According to rVV10, GeCl2 (P2_12_12_1, No. 19) (remark: without LO-TO splitting) has a highest zone-center phonon of 255 cm⁻¹.

According to LDA, CsAcSe2 (P63/mmc) (on the lattice of CsAcS2) (remark: without LO-TO splitting) has a highest zone-center phonon of 183 cm⁻¹.

According to rVV10, HfPbS3Te (P3m1, No. 156) (cell parameters taken from HfSnS3Te) has a lowest optical phonon at the zone centre (negative if imaginary) of 18.86 cm⁻¹.

According to PBEsol, ZrCo2P2 (P-3m1, No. 164) has a calculated band gap of 0.00 eV.